Simulation summary

| compound | symmetry | system | method | remark | result |
|---|---|---|---|---|---|
| sinoite (Si$_2$N$_2$O) | - | Cu-for-Si substitution (Cu$_{\mathrm{Si}}$), most favourable atomic arrangement for each defect charge | hybrid DFT (HSE06) | not checked against measurements | change in charged-state formation energy at E$_F$ = VBM, q = -3, hydrostatic ΔV/V = -1.5% 219 meV; change in charged-state formation energy at E$_F$ = VBM, q = -3, hydrostatic ΔV/V = +1.5% -227 meV; strain-induced shift in formation energy under -2% in-plane biaxial strain on (001), q = -3, E$_F$ = E$_{VBM}$ 484 meV; strain-induced shift in formation energy under +2% in-plane biaxial strain on (001), q = -3, E$_F$ = E$_{VBM}$ -572 meV; change in defect formation energy at -1% strain under uniaxial stress along [100], charge state -3, Fermi level at the VBM 119 meV; change in defect formation energy at +1% strain under uniaxial stress along [100], charge state -3, Fermi level at the VBM -150 meV |
| amorphous Ga$_2$O$_3$ with an O vacancy | - | number of atoms: 180, sample index: 2 | r2SCAN + transition-state theory | a learned potential made the glass; not checked against measurements | activation energy of diffusion for the defect in the +2 charge state, 100–400 °C 1.82 eV; log₁₀(D₀ / cm² s⁻¹) for charge state +2, 100–400 °C -1.6 |
| low-density amorphous InGaZnO$_4$ (5.24 g/cm³) with one O atom replaced by Cl | - | O site, pre-defect bonds 1.81/1.86 Å to Ga and 2.00 Å to Zn, E$_F$ = E$_C$, vs. ½Cl$_2$ and ½O$_2$ | HISS | a learned potential made the glass; not checked against measurements; one site in one model; the ion has left its site, so it's more like an interstitial near a neutral vacancy | energy of formation for charge state -1 2.66 eV |
| the gas-phase dissociative electron attachment e⁻ + AlMe2(SiCl3) → AlMe2⁻ + SiCl3 | - | - | ωB97M-V//ωB97X-D3(BJ) | not checked against measurements | thermochemical reaction threshold ΔE(0 K) 2.35 eV |
| clean ruthenium (0001) surface | - | reaction HfCp(NMe2)3 → Hf(C5H5)(NMe2)2* + NMe2* (HfCp(NMe2)3 = (cyclopentadienyl)tris(dimethylamido)hafnium) at a full inhibitor layer of methanesulfonic acid (bound by MeSO3H → CH3SO3* + ½ H2; 5.7 per nm²), 1.57 nm² slab cell, gas phase at 10 Pa | transition-state theory on r2SCAN+rVV10 | not checked against measurements; a structure isn't fully relaxed; an inhibitor lifts off the surface, over an unknown barrier; from a constrained structure, not a true saddle; includes a rearrangement of the surface; the final products' energy is unknown; the inhibitors move aside, over an unknown barrier; with estimated vibrations | log₁₀ of the net reaction rate per surface site (s⁻¹) at 150 °C, side reactions ignored -53.4; log₁₀ of the net reaction rate per surface site (s⁻¹) at 250 °C, side reactions ignored -44.6; log₁₀ of the net reaction rate per surface site (s⁻¹) at 350 °C, side reactions ignored -38.5 |
| La$_2$O$_3$ (0001) facet (hexagonal phase, hydroxylated with OH, rearranged) after an areal HCl uptake of 3.3 nm⁻² | - | reaction HCl(g) → HCl(surface, split or whole), 1.20 nm² supercell | rev-vdW-DF2//r2SCAN+rVV10 | not checked against measurements; a rebuilt layer, which a real surface needn't reach | mean energy of reaction for building up this coverage from zero -1.97 eV; avg. reaction energy, initial coverage 1.7 nm⁻², final coverage as stated -1.82 eV |
| alpha-Al$_2$O$_3$ | R$\bar{3}$c | interstitial Rh (Rh$_{\mathrm{i}}$), total spin moment of 2 μB in the +1 charge state and 1 μB in the 0 charge state | hybrid DFT (HSE06) | such energies were too low in their lab check | vertical emission energy for radiative electron capture at charge state +1 0.56 eV; E$_{opt}$ (vertical), electron photoionization to the conduction band from charge 0 4.78 eV; vertical emission energy for radiative capture of a hole by the defect in charge state 0 3.34 eV; vertical photoionisation energy for hole release from charge state +1 7.56 eV |
| c-C5H5(a) + O(a) → c-[CCHCHCHCH](a) + OH(a) on Mo(321) | - | - | RPBE//rev-vdW-DF2 | not checked against measurements | ΔE$_{rxn}$ (species adsorbed separately) 0.38 eV |